First-principles data

Task: estimate the RPBE + harmonic transition-state theory on rescaled rev-vdW-DF2 geometries and vibrations result for inward migration of boron at the aluminum-terminated θ-CuAl₂(001) surface (1.4 B/nm², most stable surface site → most stable subsurface site within the top 2.15 Å) (remark: not checked against measurements).
Answer: log₁₀[k(200 °C)/s⁻¹] 2.5, log₁₀[k(300 °C)/s⁻¹] 4.3 and log₁₀[k(400 °C)/s⁻¹] 5.6

Q: What does DFT (r2SCAN) give for ideal flat Si-terminated CaSi₂(10-11) surface of the R-3m phase, free of adsorbates (terminated with the top layer 1.02 Å above the next ((Si)) layer, (1×1) surface cell)?
A: The relaxation of the surface layer spacing d12 (positive if it expands) is 27.5 %.

Task: estimate the HISS result for an interstitial O₂ molecule in a-InZnO with In:Zn = 2:1 (remark: a learned potential made the glass; not checked against measurements, and a related check on crystals missed).
Answer: standard deviation over sites beside voids of the effective correlation energy U 0.54 eV

Q: What does r2SCAN ΔSCF on r2SCAN+rVV10 geometries give for a surface O atom (bonded to Si, and to S of the adsorbate; accepting an H bond from O; 0.9 Å below the adsorbate-free surface's top heavy atom) beside reacted SO2 (inserted into a surface Si-O bond) on a-SiO₂ (4.1 OH/nm²) (surface coverage 0.69 nm⁻²) (remark: its lab check passed, but had no case like this; one small patch, and a learned potential made the glass; the surface is metastable, as it has a lower form; other products may be lower)?
A: The O 1s XPS peak position on a binding-energy scale zeroed at the adsorbate-free surface's vacuum level and calibrated with one measured line is 538.83 eV, the ΔEB(O 1s) relative to the substrate line is 0.62 eV, the initial-state component of the O 1s binding energy shift with respect to the substrate line is 1.03 eV and the final-state component of the O 1s CLS (referenced to the substrate line) is -0.41 eV.

Task: estimate the r2SCAN-D4//ωB97X-D3(BJ) result for the electron-induced dipolar dissociation of gaseous IrO₂F₂ into F⁻ and IrO₂F⁺ (remark: not checked against measurements).
Answer: Eth (thermochemical, 0 K) 9.78 eV

Q: What does PBE0-D3(BJ) on r2SCAN+rVV10 geometries give for the reaction Ge-S + HF → Ge-F + H-S of one molecule with one Ge-S bond in amorphous GeS2 (at one 2.35 Å bond picked for a low transition state, with the attacked Ge bonded to 2 S, and the leaving S to 2 Ge at an angle of 83° to the bond) (remark: not checked against measurements; a learned potential made the glass)?
A: The ΔE(free molecule + empty glass → pre-reaction complex) is -0.21 eV.

Task: estimate the r2SCAN+rVV10 result for a freestanding (0001)-oriented film of wurtzite AlN (P63mc, 6 cation layers thick) (clean slab) (remark: not checked against measurements; it may have no barrier to the lower form; only metastable).
Answer: mean nearest-neighbor cation–anion distance in cation layer 1 from the polarization's positive face 1.864 Å, mean nearest-neighbor cation–anion distance in cation layer 2 from the polarization's positive face 1.877 Å, mean nearest-neighbor cation–anion distance in cation layer 3 from the polarization's positive face 1.875 Å, mean nearest-neighbor cation–anion distance in cation layer 4 from the polarization's positive face 1.875 Å, mean nearest-neighbor cation–anion distance in cation layer 5 from the polarization's positive face 1.867 Å and mean nearest-neighbor cation–anion distance in cation layer 6 from the polarization's positive face 1.841 Å

Q: What does r2SCAN+rVV10 on rescaled PBEsol geometries give for adsorbed atomic Se on the (111) surface of cubic copper (Cu) (space group Fm-3m, no. 225) (stepped (332) slab, no reconstruction, step type: B (close-packed, triangular microfacet), terrace width: 11.7 Å, coverage: 1 Se per 7.6 Å of step, site: step, Se–Cu bonds: 2 edge + 1 foot + 2 terrace) (remark: not checked against measurements)?
A: The energy relative to the most stable terrace site is -0.36 eV.

Task: estimate the r2SCAN+rVV10 result for the reaction HfCl4 → HfCl3* + Cl* (with further changes of bonds) on clean NiSi(010) facet (space group No. 62 in the Pnma setting, shortest lattice vector b) (1.13 nm² surface unit cell) (remark: the slab has a lower form).
Answer: Hf–Cl separation at the saddle point for the bond that breaks 3.56 Å, lower bound for the imaginary normal-mode frequency of the first-order saddle point 27 cm⁻¹ and ZPE correction to the transition-state energy, relative to the separated reactants 0.02 eV

Q: What does ωB97M-V/SMD//B3LYP-D4 with 12 explicit outer waters give for the aqueous species WO₃(C₂H₄NO₂)(OH)²⁻ (octahedral, singlet, ligand bound by 1 amine N and 1 carboxyl O; ligand, in any protonation state: glycinate)?
A: The total IAO charge of the explicit outer hydration shell is -0.56 e.

Task: estimate the PBE0-D3(BJ)/SMD//B3LYP-D4 result for the aqueous cleavage of the Si-O bond of Si(CH2Cl)(OH)2-OSiH3 (a cluster model of a low-k film or a silane's monolayer) by water (helped by H3PO4) (1 M etchant, 3 more waters treated explicitly, associative channel) (remark: this method missed its lab check).
Answer: Gibbs free energy of activation ΔG‡ at 25 °C for the greatest climb from the reactants or any previously reached minimum 85.0 kJ mol⁻¹ and lg(k/s⁻¹) per bond from Eyring theory at 25 °C and c(etchant) = 1 mol/L -2.1

Task: estimate the TASK result for V_O near the a-Al₂O₃/a-InGa₃Zn₂O₈ interface (interface 1, depth 3.2 Å into a-Al₂O₃, 4 aluminum neighbors) (remark: one site in one model; one charge is only metastable; a lower structure may be missing; the same calculation in HSE06 missed its lab check).
Answer: (+2/+1) charge transition level above the a-InGa₃Zn₂O₈ VBM 3.75 eV and (+2/0) charge transition level above the a-InGa₃Zn₂O₈ VBM 3.60 eV

Q: What does hybrid DFT (HSE06) give for a Si dangling bond (backed by three C) with added H near the interface of SiO2 on the polar faces of 4H-SiC (0.8 Å into the 4H-SiC from interface 1, the Si face, (0001), of 4H-SiC against SiO2) (remark: one site in one model; a lower structure may be missing; this method missed its lab check)?
A: The reaction energy of defect passivation against molecular H₂, with the Fermi level half the band gap above the 4H-SiC valence band edge (positive if endothermic, negative if exothermic) is -1.20 eV.

Q: What does DFT (PBEsol) give for Mg on Zr's site in rock-salt ZrN (space group Fm-3m) (remark: not checked against measurements)?
A: The isotropic elastic dipole (positive for lattice expansion) is -4.0 eV.

Q: What does B2GP-PLYP-D3(BJ)//ωB97X-D3(BJ) give for the gas-phase electron-impact dissociative ionization e + Nb(SH)₄ → Nb(SH)₃⁺ + SH + 2e (remark: not checked against measurements)?
A: The Eth (thermochemical, 0 K) is 10.84 eV.

Task: estimate the DD-RSH-CAM result for the Feᵢ defect in wurtzite cadmium monosulfide (remark: a lower state may be missing; a charge may not be stable; the guest may have taken a host atom's site; this method missed its lab check on levels).
Answer: 0–0 transition energy for electron capture starting from charge state +3 2.61 eV, reorganization energy for electron capture by the q = +3 defect 0.62 eV, photoluminescence peak energy for radiative recombination of a conduction-band electron with the defect in charge state +3 2.00 eV and emission linewidth at 300 K for electron capture by the +3 charge state 0.44 eV